First-principles data

rubidium selenide (Rb2Se) in P-62m | a fit to the RPA's screening (on r2SCAN's bands) | screening parameter μ: 1.13 Å⁻¹
PtNiCr2 in I4/mmm | PBE | heat of formation: -0.17 eV/atom
MnCd2BaTe4 in P3_121 | r2SCAN+rVV10 | net magnetic moment μ: 0.00 μ_B/atom
CsNp2Se6 in C2/m | r2SCAN+rVV10 | heat of formation: -1.40 eV/atom